First-principles data

Crystal  System  Functional  Remark  v_L along c at constant D [km s⁻¹]
B-doped wurtzite GaN with B on 20.8% of cation sites  no applied stress, one SQS realization with cell contents Ga38B10N48  r2SCAN  not checked against measurements  8.41
wurtzite Zn0.67Mg0.33O in which Li replaces 8.33% of the cations and 4.17% of the O sites are left vacant for charge compensation  no applied stress, one SQS realization with cell contents Zn28Mg16Li4O46  r2SCAN  not checked against measurements  6.61
GaN (wurtzite), Be content 25% and Si content 25% of cation sites  no applied stress, one SQS realization with cell contents Ga24Be12Si12N48  r2SCAN+rVV10  not checked against measurements  9.37
wurtzite GaN with Gd on 8.33% of the cation sites  stress-free, one quasi-random Ga44Gd4N48 cell  r2SCAN+rVV10  not checked against measurements  7.36
wurtzite Al0.75Sc0.25N with Si on 6.25% of the cation sites and compensating vacancies on 2.08% of the cation sites  (0001) film at +1% biaxial strain, one quasi-random Al32Sc12Si3N48 cell  r2SCAN+rVV10  not checked against measurements  9.09
wurtzite Al0.75Sc0.25N with Ga on 16.7% of the cation sites  (0001) film at -3% biaxial strain, one quasi-random Al28Sc12Ga8N48 cell  PBEsol  not checked against measurements  9.16
wurtzite Al0.75Sc0.25N with Ca on 2.08% of the cation sites and Si on 2.08% of the cation sites  stress-free, one quasi-random Al34Sc12SiCaN48 cell  HSE06  -  9.36
B-doped wurtzite Al0.75Sc0.25N with B on 12.5% of cation sites  no applied stress, one SQS realization with cell contents Al30Sc12B6N48  r2SCAN+rVV10  -  9.33
AlN (wurtzite), Ga content 12.5% and La content 12.5% of cation sites  no applied stress, one SQS realization with cell contents Al36Ga6La6N48  r2SCAN  -  8.70
wurtzite GaN in which Ca replaces 6.25% of the cations and 2.08% of the N sites are left vacant for charge compensation  no applied stress, one SQS realization with cell contents Ga45Ca3N47  r2SCAN  not checked against measurements  7.67
Fe-doped wurtzite GaN with Fe on 8.33% of cation sites  no applied stress, one SQS realization with cell contents Ga44Fe4N48  r2SCAN  not checked against measurements  8.04
Sc-substituted wurtzite AlN (41.7% of all cation sites) with substitution limited to every second c-plane cation layer  σ = 0, Al28Sc20N48 supercell  r2SCAN  -  8.71
wurtzite Al0.75Sc0.25N with germanium substituted on 12.5% of cation sites and a compensating cation-vacancy concentration of 4.17% of cation sites  no applied stress, one SQS realization with cell contents Al28Sc12Ge6N48  LDA  -  8.43
Gd-doped wurtzite GaN with Gd on 33.3% of cation sites  film orientation (0001), -2% biaxial strain, Ga32Gd16N48 simulation cell, one quasi-random structure  LDA  not checked against measurements  6.01
In-doped wurtzite GaN with In on 16.7% of cation sites  film orientation (0001), +2% biaxial strain, Ga40In8N48 simulation cell, one quasi-random structure  r2SCAN+rVV10  not checked against measurements  7.38
wurtzite AlN alloyed with Mg at 8.33% of the metal sites and O at 8.33% of the non-metal sites  no applied stress, one SQS realization with cell contents Al44Mg4N44O4  LDA  -  10.60
Lu-doped wurtzite AlN with Lu on 41.7% of cation sites  no applied stress, one SQS realization with cell contents Al28Lu20N48  PBEsol  -  5.82
Y-doped wurtzite AlN with Y on 16.7% of cation sites  film orientation (0001), 0% biaxial strain, Al40Y8N48 simulation cell, one quasi-random structure  PBEsol  not checked against measurements  8.97
Al0.67Sc0.33N (wurtzite), Zn content 8.33% and Si content 8.33% of cation sites  no applied stress, one SQS realization with cell contents Al24Sc16Si4Zn4N48  r2SCAN  -  8.46
wurtzite GaN with Be on 12.5% of the cation sites and Sn on 12.5% of the cation sites  stress-free, one quasi-random Ga36Be6Sn6N48 cell  HSE06  not checked against measurements  7.82
wurtzite GaN with Zn on 8.33% of the cation sites and Ti on 8.33% of the cation sites  (0001) film at -2% biaxial strain, one quasi-random Ga40Zn4Ti4N48 cell  LDA  not checked against measurements  8.12
wurtzite GaN with Ca on 4.17% of the cation sites and Ta on 2.08% of the cation sites  stress-free, one quasi-random Ga45Ca2TaN48 cell  r2SCAN+rVV10  not checked against measurements  7.74
La-doped wurtzite AlN with La on 33.3% of cation sites  no applied stress, one SQS realization with cell contents Al32La16N48  LDA  -  7.05
Lu-doped wurtzite AlN with Lu on 4.17% of cation sites  no applied stress, one SQS realization with cell contents Al46Lu2N48  r2SCAN+rVV10  -  10.23